Simulation summary

Calculations on TlAuS₂ [P4/mbm] with MACE-MPA-0 (machine-learned potential) yield a ΔE_f of -0.18 eV per atom.

Calculations on the (112̄0) surface of Ti₂CeO₆ [P3̄1m] (10.1 Å thick film) with PBEsol yield an E_vac − E_VBM of 7.07 eV.

Calculations on Cu₃Mg₃Ca [P6₃/m] with SevenNet-0 (machine-learned potential) (remark: without LO-TO splitting) yield a highest phonon wavenumber at q = 0 (without LO–TO splitting) of 242 cm⁻¹.

Calculations on a neutral Ta-on-W antisite defect in W₂Ta₃N₅ [P6̄m2] (40-atom supercell) with HISS yield a mean density of states in a window of roughly ±0.4 eV centred on E_F of 0.278 states/eV per atom.

With r2SCAN+SOC, we obtain for Ag substituting for Au in Sr2AuGa4Ge3 [P-4m2] (1 in 4) (remark: doubtful: it includes the strain energy of another functional's geometry) a substitutional energy of 0.79 eV.

Calculations on Mn-site Zn in AlMnLa₃S₇ [P6₃] (1/4 substitution) with PBEsol+DMFT (remark: not the ground state) yield a maximum PM-phase persistent d-shell moment of 4.659 Bohr magnetons and a maximum equal-time d-shell moment of 4.695 Bohr magnetons.

Calculations on the (100) surface of ScSrAs [I4/mmm] (8.7 Å thick film) with HSE06 yield a mean density of states in a window of roughly ±0.2 eV centred on E_F of 0.742 states/eV per atom.

With PBEsol+U, we obtain for the (100) surface of dittmarite-type KH₂MnPO₅ (11.3 Å thick film) (remark: not the ground state) a maximum local spin moment of 4.671 Bohr magnetons.

Calculations on SnFe₅ [C2/m] with r2SCAN yield a net magnetization of 2.16 μB/atom.

Calculations on a neutral Cu-on-Ti antisite defect in Al₄CuCoTi₂ [R3̄m] (32-atom supercell) with r2SCAN yield an average nearest-neighbor outward relaxation at the defect site of -0.081 angstrom and a displacement d_max of the most displaced host atom of 0.703 angstrom.

Calculations on the (101̄0) surface of Co₄MoNb [P3̄m1] (8.1 Å thick film) with HSE06 (remark: doubtful) yield a maximum local spin moment of 2.070 Bohr magnetons.

With r2SCAN, we obtain for Ta-site Nb in ScSiGeTaO₈ [I4̄m2] (1/4 substitution) a substitutional energy of 0.67 eV.

With r2SCAN+rVV10, we obtain for Co substituting for Cu in CuMoO4-III [P-1] (1 in 4) (remark: not the ground state) a M_tot per cell of 6 Bohr magnetons and a maximum local spin moment of 2.616 Bohr magnetons.

With r2SCAN+D4, we obtain for O-site As (site 1 of 3) in alpha-lanthanum metaborate (1/36 substitution) a M_tot per cell of 1 Bohr magnetons and a maximum local spin moment of 0.278 Bohr magnetons.

With r2SCAN, we obtain for the (110) surface of PdPtSc₂ [Fm3̄m] (6.9 Å thick film) a γ_surf of 1.31 J m⁻².

Calculations on Ir-site In (8-fold site) in Al₂PdIr₂FeTi₂ [P4̄m2] (1/8 substitution) with r2SCAN yield a unit-cell parameter a of 4.281 angstrom, a c-axis length of 6.244 angstrom, a mean dopant–neighbour distance over the 8 closest atoms of 2.717 angstrom and a relative change in mean atomic volume of 2.258 %.

Calculations on the (110) surface of Mo₅W₄ [I4/mmm] (13.3 Å thick film) with LDA (remark: doubtful: it includes the strain energy of another functional's geometry) yield a γ_surf of 3.37 J m⁻².

Calculations on the (101) surface of Ir₃Si [I4/mcm] (6.6 Å thick film) with r2SCAN yield a mean density of states in a window of roughly ±0.2 eV centred on E_F of 0.781 states/eV per atom.

With r2SCAN, we obtain for Mn-site Cu in FeMnTa₂ [P4/mmm] (1/8 substitution) a unit-cell parameter a of 3.060 angstrom, a c-axis length of 6.093 angstrom, a mean dopant–neighbour distance over the 8 closest atoms of 2.663 angstrom and a relative change in mean atomic volume of 0.430 %.

Calculations on the (111) surface of antifluorite dipotassium polonide (9.6 Å thick film) with HSE12 yield an electron affinity (EA) of 1.52 eV.

With HSE06, we obtain for Ir-site Fe (site 2 of 2) in Ir₆CrV [P6̄m2] (1/18 substitution) a mean density of states in a window of roughly ±0.4 eV centred on E_F of 0.438 states/eV per atom.

Calculations on the (001) surface of In₂RhLa [Cmcm] (11.9 Å thick film) with HSE06 yield a mean density of states in a window of roughly ±0.2 eV centred on E_F of 0.525 states/eV per atom.

With r2SCAN+D4, we obtain for a neutral Ga monovacancy in AlGaBN₃ [P2₁] (relative to the pure elements, supercell of 36 atoms) (remark: doubtful: the cell isn't fully relaxed) an energy of formation of 6.34 eV.

With HSE06, we obtain for Cl substituting for Se (site 1 of 3) in BaYBSe4 [P21/m] (1 in 16) a computed maximum gap around the Fermi energy of 1.055 eV, a computed energy separation between the highest filled and lowest empty states of 1.055 eV, a M_tot per cell of 1 Bohr magnetons and a maximum local spin moment of 0.252 Bohr magnetons.

With HSE06, we obtain for the (010) surface of Ga₃BNAs₃ [Cm] (9.1 Å thick film) an E_vac − E_VBM of 5.31 eV.

Calculations on Cr-site Nb in cobaltous chromate [C2/c] (1/6 substitution) with B1WC yield a computed maximum gap around the Fermi energy of 0.863 eV, a computed energy separation between the highest filled and lowest empty states of 0.827 eV, a M_tot per cell of 19 Bohr magnetons and a maximum local spin moment of 2.847 Bohr magnetons.

Calculations on V₅As₃ [C2/c] with HSE06 yield a mean density of states in a window of roughly ±0.4 eV centred on E_F of 0.406 states/eV per atom.

With PBEsol, we obtain for S substituting for N (4-fold site) in Li3H3N2 [Pm] (1 in 8) (remark: doubtful) a computed maximum gap around the Fermi energy of 1.699 eV.

With PBEsol, we obtain for a neutral Al vacancy (next to 3 Al, 12 Co and 1 Ta) in TaNbCo8Al2 [P3m1] (36-atom cell, from the pure elements) an energy of formation of 2.81 eV.

With HSE06, we obtain for a neutral Pt vacancy (site 3 of 3) in Pt5In [C2/m] (36-atom cell) a mean density of states in a window of roughly ±0.4 eV centred on E_F of 0.644 states/eV per atom.

Calculations on PdPt₂LaSi₂ [P3̄m1] with HSE06 yield a computed band-gap energy of 0.00 eV.

Calculations on a neutral Nb interstitial in NbSeBr3 [P2/c] (40-atom cell, from the pure elements) with r2SCAN+D3(BJ)-ATM yield an energy of formation of 0.39 eV.